Simulation summary

a free-standing (010) film of 6 cation layers cut from monoclinic (P21/c) Hf0.5Zr0.5O2, Hf and Zr in alternate planes, with 2 × (O replaced by NH) on each face per 27 Å² cell by r²SCAN+rVV10 (remark: not checked against measurements; sensitive to the arrangement of H; the k-mesh can miss a band edge) -> ionization energy averaged over both surfaces 5.70 eV, EA (average of both surfaces) 1.85 eV, computed bandgap (counting any surface states) 3.86 eV
isolated slab with 8 metal-atom layers built from bulk P21/c HfO2 in the (-101) orientation, with 3 × (O added as a peroxide) on each face per 35 Å² cell by one-shot HSE06 on r²SCAN+rVV10 orbitals and geometries (remark: this method missed its lab check; the k-mesh can miss a band edge) -> average bulk-referenced IP of the two surfaces 9.19 eV
free-standing (010) slab of polar orthorhombic (Pca21) ZrO2 with 4 cation layers, polar axis c, in-plane lattice relaxed, with areas as cut, bare by r²SCAN+rVV10 (remark: the same calculation in HSE06 missed its lab check; the k-mesh can miss a band edge) -> average bulk-referenced IP of the two surfaces 7.80 eV
freestanding anatase (I41/amd) TiO2 (100) slab with 9 cation layers, bare by r²SCAN+rVV10 (remark: the same calculation in HSE06 missed its lab check; the k-mesh can miss a band edge) -> average bulk-referenced IP of the two surfaces 7.45 eV